First-principles data

At the r2SCAN level, ZnNi2Ta (Fm-3m) shows a Ta-5d N(E_F) per eV per Ta atom of 1.22, a Ni-3d N(E_F) per eV per Ni atom of 0.81 and a Zn-3d N(E_F) per eV per Zn atom of 0.014.
At the r2SCAN level, La2VAgN (P4/mmm) shows a La-5d N(E_F) per eV per La atom of 0.60, a La-4f N(E_F) per eV per La atom of 0.065, a V-3d N(E_F) per eV per V atom of 0.54, an Ag-4d N(E_F) per eV per Ag atom of 0.073 and a N-2p N(E_F) per eV per N atom of 0.030.
At the r2SCAN level, In2Ca5 (Ibam) shows a Ca-3d N(E_F) per eV per Ca atom of 0.16, an In-5s N(E_F) per eV per In atom of 0.002 and an In-5p N(E_F) per eV per In atom of 0.47.
At the r2SCAN level, AlCo4Y4 (C2/m) shows an Y-4d N(E_F) per eV per Y atom of 0.62, a Co-3d N(E_F) per eV per Co atom of 0.59 and an Al-3p N(E_F) per eV per Al atom of 0.51.
At the r2SCAN level, Zn2MgSrGe2 (P-3m1) shows a Sr-4d N(E_F) per eV per Sr atom of 0.15, a Zn-3d N(E_F) per eV per Zn atom of 0.007, a Ge-4s N(E_F) per eV per Ge atom of 0.020 and a Ge-4p N(E_F) per eV per Ge atom of 0.13.
According to r2SCAN, ZnCu2Ni2 (C2/m) has a Ni-3d N(E_F) per eV per Ni atom of 0.94, a Cu-3d N(E_F) per eV per Cu atom of 0.13 and a Zn-3d N(E_F) per eV per Zn atom of 0.011.
According to r2SCAN+rVV10, CaSbTe2F (P4/nmm) has a Ca-3d N(E_F) per eV per Ca atom of 0.004, a Sb-5s N(E_F) per eV per Sb atom of 0.008, a Sb-5p N(E_F) per eV per Sb atom of 0.035, a Te-5s N(E_F) per eV per Te atom of 0.001, a Te-5p N(E_F) per eV per Te atom of 0.021 and a F-2p N(E_F) per eV per F atom of 0.00.
At the r2SCAN level, Ba3LaO4 (C2/m) shows a Ba-5d N(E_F) per eV per Ba atom of 0.45, a La-5d N(E_F) per eV per La atom of 0.28, a La-4f N(E_F) per eV per La atom of 0.048 and an O-2p N(E_F) per eV per O atom of 0.019.
At the r2SCAN level, PtCo2 (Pnma) shows a Co-3d N(E_F) per eV per Co atom of 0.83 and a Pt-5d N(E_F) per eV per Pt atom of 0.33.
According to r2SCAN, Ni2CoFe3 (Cmmm) has a Fe-3d N(E_F) per eV per Fe atom of 0.73, a Co-3d N(E_F) per eV per Co atom of 0.33 and a Ni-3d N(E_F) per eV per Ni atom of 0.53.
According to r2SCAN+rVV10, Y5Te5S2 (C2/m) has an Y-4d N(E_F) per eV per Y atom of 0.32, a Te-5s N(E_F) per eV per Te atom of 0.002, a Te-5p N(E_F) per eV per Te atom of 0.033 and a S-3p N(E_F) per eV per S atom of 0.017.
At the r2SCAN level, NbCo4Ga3 (R-3m) shows a Nb-4d N(E_F) per eV per Nb atom of 0.42, a Co-3d N(E_F) per eV per Co atom of 0.45, a Ga-4s N(E_F) per eV per Ga atom of 0.028 and a Ga-4p N(E_F) per eV per Ga atom of 0.14.